DFT results

CaCu2Al3 (Cmcm) by r2SCAN => optical absorption per unit volume of a small spherical particle in water between 400 and 700 nm 11 μm²/μm³, optical absorption per unit volume of a small spherical particle in water between 700 and 1350 nm 3.6 μm²/μm³
body-centered cubic platinum by r2SCAN => optical absorption per unit volume of a small spherical particle in water between 400 and 700 nm 13 μm²/μm³, optical absorption per unit volume of a small spherical particle in water between 700 and 1350 nm 1.5 μm²/μm³
La2HfZrPt2 (Ibam) by r2SCAN => optical absorption per unit volume of a small spherical particle in water between 400 and 700 nm 18 μm²/μm³, optical absorption per unit volume of a small spherical particle in water between 700 and 1350 nm 6.1 μm²/μm³
Nb2CuSn (#123) by r2SCAN => optical absorption per unit volume of a small spherical particle in water between 400 and 700 nm 15 μm²/μm³, optical absorption per unit volume of a small spherical particle in water between 700 and 1350 nm 6.0 μm²/μm³
Ca3AuIn2 (#123) by r2SCAN => optical absorption per unit volume of a small spherical particle in water between 400 and 700 nm 32 μm²/μm³, optical absorption per unit volume of a small spherical particle in water between 700 and 1350 nm 4.9 μm²/μm³
Sc2AlSi2 (#12) by r2SCAN => optical absorption per unit volume of a small spherical particle in water between 400 and 700 nm 13 μm²/μm³, optical absorption per unit volume of a small spherical particle in water between 700 and 1350 nm 4.9 μm²/μm³
Ac2RhSi3 (#69) by r2SCAN => optical absorption per unit volume of a small spherical particle in water between 400 and 700 nm 12 μm²/μm³, optical absorption per unit volume of a small spherical particle in water between 700 and 1350 nm 6.0 μm²/μm³
Sr2Ni2Sn2N (#12) by r2SCAN => optical absorption per unit volume of a small spherical particle in water between 400 and 700 nm 24 μm²/μm³, optical absorption per unit volume of a small spherical particle in water between 700 and 1350 nm 6.8 μm²/μm³
Ba2Mg3GaSn4 (P-4m2) by r2SCAN => optical absorption per unit volume of a small spherical particle in water between 400 and 700 nm 13 μm²/μm³, optical absorption per unit volume of a small spherical particle in water between 700 and 1350 nm 6.0 μm²/μm³
Ba6Au5Sb (#71) by r2SCAN => optical absorption per unit volume of a small spherical particle in water between 400 and 700 nm 28 μm²/μm³, optical absorption per unit volume of a small spherical particle in water between 700 and 1350 nm 11 μm²/μm³
Cu2Zn7Ga2 (C2/m) by r2SCAN => optical absorption per unit volume of a small spherical particle in water between 400 and 700 nm 6.3 μm²/μm³, optical absorption per unit volume of a small spherical particle in water between 700 and 1350 nm 2.1 μm²/μm³
SrLaSeS (R3m) by r2SCAN+rVV10 => optical absorption per unit volume of a small spherical particle in water between 400 and 700 nm 11 μm²/μm³, optical absorption per unit volume of a small spherical particle in water between 700 and 1350 nm 30 μm²/μm³
ZrTa4Mo5 (#123) by r2SCAN => optical absorption per unit volume of a small spherical particle in water between 400 and 700 nm 14 μm²/μm³, optical absorption per unit volume of a small spherical particle in water between 700 and 1350 nm 3.9 μm²/μm³
BaAu11Ga (#12) by r2SCAN => optical absorption per unit volume of a small spherical particle in water between 400 and 700 nm 25 μm²/μm³, optical absorption per unit volume of a small spherical particle in water between 700 and 1350 nm 3.7 μm²/μm³
Ba2Ir2As2N (#2) by r2SCAN => optical absorption per unit volume of a small spherical particle in water between 400 and 700 nm 17 μm²/μm³, optical absorption per unit volume of a small spherical particle in water between 700 and 1350 nm 8.2 μm²/μm³
Sc3Sn (#139) by r2SCAN => optical absorption per unit volume of a small spherical particle in water between 400 and 700 nm 19 μm²/μm³, optical absorption per unit volume of a small spherical particle in water between 700 and 1350 nm 6.1 μm²/μm³
NbNi2Zn2 (#65) by r2SCAN => optical absorption per unit volume of a small spherical particle in water between 400 and 700 nm 15 μm²/μm³, optical absorption per unit volume of a small spherical particle in water between 700 and 1350 nm 3.6 μm²/μm³
Ti2Pd8Sb (#12) by r2SCAN => optical absorption per unit volume of a small spherical particle in water between 400 and 700 nm 12 μm²/μm³, optical absorption per unit volume of a small spherical particle in water between 700 and 1350 nm 4.7 μm²/μm³
LaMg2Zn4 (#139) by r2SCAN => optical absorption per unit volume of a small spherical particle in water between 400 and 700 nm 11 μm²/μm³, optical absorption per unit volume of a small spherical particle in water between 700 and 1350 nm 3.1 μm²/μm³
NiCuZn2 (#123) by r2SCAN => optical absorption per unit volume of a small spherical particle in water between 400 and 700 nm 19 μm²/μm³, optical absorption per unit volume of a small spherical particle in water between 700 and 1350 nm 6.5 μm²/μm³
Y2ZrRhPt2Zn3 (Amm2) by r2SCAN => optical absorption per unit volume of a small spherical particle in water between 400 and 700 nm 18 μm²/μm³, optical absorption per unit volume of a small spherical particle in water between 700 and 1350 nm 5.7 μm²/μm³
TiTaNbPd (#216) by r2SCAN => optical absorption per unit volume of a small spherical particle in water between 400 and 700 nm 9.6 μm²/μm³, optical absorption per unit volume of a small spherical particle in water between 700 and 1350 nm 2.7 μm²/μm³
ZrTiGa (#129) by r2SCAN => optical absorption per unit volume of a small spherical particle in water between 400 and 700 nm 16 μm²/μm³, optical absorption per unit volume of a small spherical particle in water between 700 and 1350 nm 5.8 μm²/μm³
YNi2Ge (#166) by r2SCAN => optical absorption per unit volume of a small spherical particle in water between 400 and 700 nm 27 μm²/μm³, optical absorption per unit volume of a small spherical particle in water between 700 and 1350 nm 6.7 μm²/μm³